First-principles data

r2SCAN+rVV10 gives K4EuGe2Se6 [C2] a band centre from the valence band top (filled shells, Ge 4s) of -10.56 eV, an electrons per atom (filled shells, Ge 4p) of 2.3, an electrons per atom (filled shells, Se 4p) of 4.8 and a band centre from the valence band top (filled shells, Se 4p) of -3.37 eV.
r2SCAN+U gives Cu2FeCrO4 [#164] a field gradient Vzz (Cu) of -8.13 ×10²¹ V/m², a field gradient's asymmetry (Cu) of 0.00, a quadrupole coupling size (Cu) of 43.3 MHz, a highest NQR line (Cu) of 21.6 MHz, a field gradient Vzz (Fe) of 2.61 ×10²¹ V/m² and a field gradient's asymmetry (Fe) of 0.00.